Computed values

We ran PBEsol+DMFT on a neutral native Ga interstitial (Ga_i) in TiMnGaC (P6_3mc) (supercell of 32 atoms) and found that its largest long-lived d-shell local moment in the paramagnetic state is 0.808 μB and its maximum equal-time d-shell moment is 2.061 μB.
We ran PBEsol+DMFT on Hf3Rh2In3 (P-62m) and found that its largest long-lived d-shell local moment in the paramagnetic state is 0.047 μB, its maximum equal-time d-shell moment is 1.227 μB and its QP mass enhancement is 1.025.
When Fe3PtNi4 (Pmmm) is calculated with PBEsol+DMFT, the largest long-lived d-shell local moment in the paramagnetic state is 2.607 μB and the maximum equal-time d-shell moment is 2.811 μB.
When MnGa2O4 (I-4) is calculated with PBEsol+DMFT, the largest long-lived d-shell local moment in the paramagnetic state is 4.835 μB and the maximum equal-time d-shell moment is 4.852 μB.
When the neutral C vacancy (Vac_C) (next to 3 V and 3 Zr) in ZrV3C4 (R-3m) (supercell of 32 atoms) is calculated with PBEsol+DMFT, the largest long-lived d-shell local moment in the paramagnetic state is 0.167 μB and the maximum equal-time d-shell moment is 1.741 μB.
We ran PBEsol+DMFT on Mn on the vanadium site (Mn_V) (site 3 of 3) in VWN2 (P3m1) (substituted fraction x = 1/12) and found that its largest long-lived d-shell local moment in the paramagnetic state is 3.477 μB and its maximum equal-time d-shell moment is 3.717 μB.
When Pd2Co2Ni2Ge3 (Amm2) is calculated with PBEsol+DMFT, the largest long-lived d-shell local moment in the paramagnetic state is 0.707 μB, the maximum equal-time d-shell moment is 1.524 μB and the QP mass enhancement is 1.745.
When HfCo2Ga (Fm-3m) is calculated with PBEsol+DMFT, the largest long-lived d-shell local moment in the paramagnetic state is 0.396 μB and the maximum equal-time d-shell moment is 1.435 μB.
When Sc3NiIn2 (P4/mmm) is calculated with PBEsol+DMFT, the largest long-lived d-shell local moment in the paramagnetic state is 0.049 μB, the maximum equal-time d-shell moment is 1.026 μB and the QP mass enhancement is 1.044.
We ran PBEsol+DMFT on a neutral Mn vacancy (next to 3 Al, 6 Mn and 3 Ta) in Ta2CrMn8Al (P3m1) (36-atom cell) and found that its largest long-lived d-shell local moment in the paramagnetic state is 2.727 μB and its maximum equal-time d-shell moment is 3.262 μB.
We ran PBEsol+DMFT on a free-standing 2D crystal of RuI3 (P-31m) (layer number N = 1) and found that its largest long-lived d-shell local moment in the paramagnetic state is 0.721 μB, its maximum equal-time d-shell moment is 1.490 μB and its QP mass enhancement is 2.000.
When As on the P site (As_P) in BaFe2P2O8 (R-3) (substituted fraction x = 1/8) is calculated with PBEsol+DMFT, the largest long-lived d-shell local moment in the paramagnetic state is 3.855 μB and the maximum equal-time d-shell moment is 3.874 μB.
When PtPdAgGa (P4mm) is calculated with PBEsol+DMFT, the largest long-lived d-shell local moment in the paramagnetic state is 0.014 μB and the maximum equal-time d-shell moment is 0.673 μB.
We ran PBEsol+DMFT on Cr on the Mn site (Cr_Mn) in Mn2GeBr6 (C2/m) (substituted fraction x = 1/8) and found that its largest long-lived d-shell local moment in the paramagnetic state is 4.871 μB and its maximum equal-time d-shell moment is 4.884 μB.
When Ga substituting for Ge in Cr3Ge (Pm-3n) (25% Ga) is calculated with PBEsol+DMFT, the largest long-lived d-shell local moment in the paramagnetic state is 0.201 μB and the maximum equal-time d-shell moment is 1.969 μB.
When MgHfRhGa (F-43m) is calculated with PBEsol+DMFT, the largest long-lived d-shell local moment in the paramagnetic state is 0.067 μB, the maximum equal-time d-shell moment is 1.179 μB and the QP mass enhancement is 1.050.